| Crystal | Space group | Functional | Magnetic moment [μB/atom] |
|---|---|---|---|
| Li$_5$Sr$_4$Mg$_{11}$P$_4$ | P4/nmm, tetragonal | DFT-r2SCAN | 0.00 |
| LaAlGeH | P3m1, trigonal | DFT-PBEsol | 0.00 |
| Ac$_2$PdTl$_4$In$_4$ | P4/mmm, tetragonal | DFT-r2SCAN | 0.00 |
| tetragonal BiOBr | P4/nmm | DFT-r2SCAN | 0.00 |
| NaLi(NO3)2 | Pc | DFT-r2SCAN | 0.00 |
| Ba$_2$GaBi | Amm2, orthorhombic | DFT-r2SCAN | 0.00 |
| HfAlB4 | P6/mmm | DFT-r2SCAN | 0.00 |
| Li$_2$CaSi | Pmmn, orthorhombic | DFT-r2SCAN | 0.00 |
| Li$_5$PdCuSi$_2$ | P3m1, trigonal | DFT-r2SCAN | 0.00 |
| YRh$_2$Zn$_3$ | Pma2, orthorhombic | DFT-r2SCAN | 0.00 |
| Nb$_2$Al | I4/mmm, tetragonal | DFT-r2SCAN | 0.24 |
| LiPtAl$_2$ | Fm$\bar{3}$m, cubic | DFT-PBEsol | 0.00 |
| skutterudite YOs$_4$P$_{12}$ | - | DFT-r2SCAN | 0.00 |
| O3-sodium chromium oxide | - | r2SCAN+U | 0.00 |
| CaCdF4 | R-3m | DFT-r2SCAN | 0.00 |
| Be$_2$Ga$_2$Te$_5$ | C2, monoclinic | DFT-r2SCAN | 0.00 |